Simulation summary

r2SCAN meta-GGA predicts that AlHPRb [P6<sub>3</sub>mc, No. 186] has an E<sub>form</sub> of -0.60 eV atom⁻¹. HSE06 hybrid DFT gives cubic yttrium sesquioxide [Ia-3, No. 206] (remark: doubtful: it includes the strain energy of another functional's geometry) an E<sub>form</sub> of -3.74 eV atom⁻¹. Experiment gives Y2O3 (Ia-3) a formation enthalpy of -3.953 eV/atom (298 K). GGA-PBEsol predicts that TaTi<sub>3</sub> [Imm2, No. 44] has an E<sub>form</sub> of 0.07 eV atom⁻¹. MACE-MPA-0 (machine-learned potential) predicts that Cd<sub>2</sub>OSe [I-42d, No. 122] has an E<sub>form</sub> of -0.85 eV atom⁻¹.